Simulation summary

Formula & Space group & System & Theory & Remark & Result \\
\hline
La2O & Cmc21 & - & SCAN+rVV10 & - & calculated electronic band gap 0.00 eV \\
chalcopyrite silver aluminum selenide & - & uniaxial strain ε = +1% along [001] & DFT (r2SCAN) & - & mean strain normal to the load axis -0.399 % \\
OsSi$_{4}$As$_{4}$ & P1, no. 1 & - & vdW-DF2 & - & V/N 21.1 Å³/atom \\
TaMoSi2P2 & P4mm & - & BEEF-vdW & - & DOS near E$_{F}$ (about ±0.2 eV) 0.346 states/eV per atom \\
In-Al-Zn compound InAlZn$_{2}$ & P4/mmm, no. 123 & - & optB88-vdW & - & formation energy from the elements 0.10 eV/atom \\
PbAg$_2$SiS$_2$Se$_2$ & C2 & - & DFT-PBEsol & - & V/N 22.8 Å³/atom \\
AlBN$_{2}$ & P-4m2, no. 115 & at 6 GPa & DFT (r2SCAN) & - & calculated electronic band gap 3.19 eV \\
calcium magnesium tin oxide (CaMgSn$_{2}$O$_{6}$) & Imm2, no. 44 & - & MACE-MPA-0+D3(BJ) (machine-learned potential) & - & bulk modulus K 165 GPa \\
K4SSe & C2/m & on the lattice of Tl4SSe & rVV10 & without LO-TO splitting & top zone-centre optical mode 244 cm^-1 \\
Os-Pd-Bi compound OsPdBi & F-43m, no. 216 & - & PBEsol+SOC & - & calculated electronic band gap 0.00 eV \\
hafnium gallium sulfide (HfGaS) & P4/nmm, no. 129 & - & rev-vdW-DF2 & - & formation energy from the elements -1.15 eV/atom \\
gold cobalt nickel oxide (Au$_{3}$CoNi$_{2}$O$_{6}$) & C2/m, no. 12 & - & GAM & not the ground state; doubtful: it includes the strain energy of another functional's geometry & formation energy referenced to the R-3m phases of AuCoO$_{2}$ and AuNiO$_{2}$ -3.106 meV per atom \\
lithium rhodium sulfide (LiRhS$_{2}$) & P-3m1, no. 164 & - & DFT (r2SCAN) & - & formation energy from the elements -0.99 eV/atom \\
Sb2STeSe & P2/m & - & TPSSh & doubtful: the gap is so narrow that the bands may be crossed or inverted & calculated electronic band gap 0.14 eV \\
CaGeSe2 & Pm & - & DFT (r2SCAN) & - & formation energy from the elements -1.24 eV/atom \\
gallium aluminum nitride (GaAl$_{3}$N$_{4}$) & P3m1, no. 156 & at 10 GPa & DFT (LDA) & - & V/N 10.0 Å³/atom \\
Sn$_{2}$SSe$_{2}$Te & P3m1, no. 156 & - & r2SCAN+rVV10 & - & lowest zone-center optical phonon frequency (negative if imaginary) 21.97 cm^-1 \\
AgAlSeTe & I2$_{1}$2$_{1}$2$_{1}$, no. 24 & - & DFT-PBEsol & doubtful & average electronic part of the relative permittivity 8.325; zero-frequency electronic refractive index (directional average) 2.885 \\
Pb$_{4}$SeS$_{2}$Te & Cmmm, no. 65 & - & DFT (r2SCAN) & doubtful & orientationally averaged effective hole mass (harmonic average) 0.118 m₀ \\
NiAsTe & Pmn2$_{1}$, no. 31 & in the NiAsSe lattice & HISS & - & DOS near E$_{F}$ (about ±0.2 eV) 0.350 states/eV per atom \\
Ga3Al3P5As & P3m1 & - & rSCAN & - & calculated min. direct gap 1.826 eV \\
WTa2VC3 & R3m & - & r2SCAN+D3(BJ) & - & calculated electronic band gap 0.00 eV \\
InGaSb$_{2}$P$_{4}$ & Amm2, no. 38 & - & WC & - & DOS near E$_{F}$ (about ±0.4 eV) 0.323 states/eV per atom \\
C40 chromium disilicide & P6$_{2}$22, no. 180 & -0.5% equibiaxial strain in (0001) & SCAN & - & E$_{strain}$ 0.449 meV per atom; mean in-plane stress σ$_{∥}$ (positive = tensile) -2.293 GPa \\